Calculated properties

Ca2MgNpO6 in P2_1/c was studied in r2SCAN+U, where its theoretical minimum direct energy gap equals 2.99 eV and its theoretical Eg^SOC equals 2.62 eV.
Within r2SCAN, Ba2CaAg6 in P6/mmm is found to have a DOS at EF of 0.34 per eV per atom.
cubic NaTaO3 in Pm-3m was studied in r2SCAN shifted to the HSE06 gap, where its refractive index n (λ → ∞) equals 2.05, its optical dielectric constant equals 4.19, its refractive index at 589 nm equals 2.11, its constringence equals 23, its E_onset (direct absorption, α = 1/μm) equals 4.57 eV and its theoretical absorption onset relative to the band gap equals 0.81 eV.
Within r2SCAN, Li2Ta3N5 in C2/m is found to have a modulus of elasticity in shear of 173 GPa, an E of 423 GPa, a lateral contraction ratio ν of 0.22, a ρ_calc of 10.5 g/cc, a B of 245 GPa and an A^U of 0.17.